Computed values

Formula  Symmetry  System  Functional  Remark  Result
amorphous SiO2 network averaging 1/6 OH group per Si atom (model stoichiometry Si36O75H6)  -  reaction Si-OH + HBr → Si-Br + H2O of one molecule with one Si-OH bond, at one 1.61 Å bond picked as typical, with the attacked Si bonded to 4 O, and the leaving O to 1 H and 1 Si at an angle of 120° to the bond, in the product  r2SCAN+rVV10  the glass is a bond-switching model  Si–Br_mol distance at the attacked Si 2.17 Å
monoclinic ZrO2  P21/c  Ca on Zr's site next to Cl on O's site, charge 0, spin 1/2, on the O site with 3 Zr at a mean 2.09 Å, about C1 symmetry, nucleus: O with 2 Zr at 2.13 to 2.22 Å, 1 Ca at 2.31 Å, 1 Cl at 2.43 Å and 1 O at 2.44 Å, with the most spin  HSE06  this charge is never the stable one  principal component of A(¹⁷O) with the smallest absolute value 70.6 MHz; ¹⁷O A-tensor eigenvalue of intermediate magnitude 72.0 MHz; ¹⁷O principal hyperfine coupling constant (largest in magnitude) -279 MHz; core-polarization contribution to the ¹⁷O isotropic hyperfine coupling constant 100 MHz